Computed values

* MgCoAlO4 (Imma): r2SCAN bulk modulus 207 GPa
* Ta7MoN8 (P-6m2): r2SCAN bulk modulus 361 GPa
* TiWC2 (P63/mmc): r2SCAN bulk modulus 314 GPa
* Y10HfN12 (Cm): r2SCAN bulk modulus 165 GPa
* Cs2NaYH3F3 (R-3m): r2SCAN bulk modulus 25 GPa
* Pd2B (Pbcn): r2SCAN bulk modulus 189 GPa
* Rh2SnAs (Pmn21): r2SCAN+rVV10 bulk modulus 166 GPa
* MgSc2Zr2N5 (I4/mmm): PBEsol bulk modulus 227 GPa
* TiGe2O4 (P42/mbc): r2SCAN bulk modulus 83 GPa
* η-manganese(II) nitride: r2SCAN bulk modulus 138 GPa
* Sc2Mo3O12 (Pbcn): r2SCAN bulk modulus 33 GPa
* Rb4SrGd2ThO8 (C2/m): r2SCAN+rVV10 bulk modulus 79 GPa
* Mg2ZnS3 (Cc): r2SCAN bulk modulus 65 GPa
* ZnSnP2 (zinc tin phosphide) (R3m): r2SCAN+rVV10 bulk modulus 73 GPa; vs expt.: ZnSnP2 (chalcopyrite, I-42d): bulk modulus = 69.4 GPa (298 K)
* YAl3Se6 (P-31c): r2SCAN bulk modulus 13 GPa
* BeB2O4 (Cc): r2SCAN+U bulk modulus 245 GPa
* BaPdTe2 (Cmcm): r2SCAN bulk modulus 30 GPa
* Mg2HfTe4 (P4122): r2SCAN+rVV10 bulk modulus 47 GPa
* In3Al5O12 (Ia-3d): r2SCAN bulk modulus 184 GPa
* TlPb3HfNb3O13 (R3): r2SCAN bulk modulus 101 GPa
* AgPt3O4 (Pm-3n): r2SCAN bulk modulus 224 GPa
* Ti4Ge3 (I-43d): r2SCAN bulk modulus 136 GPa
* Ca5AlSiSb (Ima2): r2SCAN bulk modulus 37 GPa
* GdGa18B5N24 (P1): r2SCAN bulk modulus 186 GPa